Calculated properties

Q: What does SevenNet-0 (machine-learned potential) give for ZrN in P6_3/mmc (+1% strain along the [0001] axis, no transverse cell relaxation)?
A: The energy relative to the unstrained cell is 1.938 meV/atom and the uniaxial stress, positive in tension is 4.846 GPa.

Task: estimate the r2SCAN meta-GGA result for MgS in P3m1 (biaxially strained by +2% in the (0001) plane).
Answer: energy relative to the unstrained cell 6.055 meV/atom and mean in-plane stress, positive in tension 2.098 GPa